Simulation summary

| Crystal | System | Theory | Remark | Result |
|---|---|---|---|---|
| surface reaction BN(ads) → B(ads) + N(ads) on Si-terminated NbSi₂(101̄2) | - | rev-vdW-DF2 | the surface itself rearranges | B–N distance in the transition state, breaking bond 2.10 angstrom; absolute value of the transition-state imaginary frequency, frozen slab 271 cm-1; net atomic Bader charges summed over the adsorbate in the transition state -2.73 e; ΔZPE‡ (forward) -0.06 eV |
| (100) silicon substrate, originally bare with buckled dimers in a p(2×2) pattern, that has taken up 5.1 × 10¹⁴ HCl/cm² | recoil ejection of SiHCl from the surface, 1.18 nm² cell, 0 K, one simulation of a 6.046 eV kick along the outward normal to the whole SiHCl unit, which is anchored by 2 Si-Si bonds and whose Si sits 1.93 Å below the top atom | r2SCAN molecular dynamics | - | peak force opposing SiHCl ejection 3.58 eV/Å; SiHCl height relative to its initial position at maximum force 1.1 angstrom; off-normal angle of the SiHCl trajectory as it gets clear of the surface 9 °; translational kinetic energy of SiHCl parallel to the surface at the moment of escape 0.00 eV; ro-vibrational KE of SiHCl upon detachment from the surface 0.06 eV; E_kin of the slab at the instant the ejected SiHCl clears the surface 0.99 eV |
| wurtzite AlN with Zn on 16.7% of the cation sites and Si on 16.7% of the cation sites | (0001) film at 0% biaxial strain, one quasi-random Al32Zn8Si8N48 cell | r2SCAN+rVV10 | this method missed its lab check | high-frequency dielectric constant perpendicular to the c axis 4.47; electronic dielectric constant along [0001] 4.66 |
| m-ZrO₂(1̄11) with 4.5 bridging OH nm⁻², after F substitution of 1.5 OH nm⁻² | reaction OH(surface) + HF(g) → F(surface) + H2O(g), 1.33 nm² supercell | rev-vdW-DF2//r2SCAN+rVV10 | not checked against measurements | mean reaction energy between zero coverage and this coverage -0.52 eV; avg. reaction energy, initial coverage 0.8 nm⁻², final coverage as stated -0.48 eV |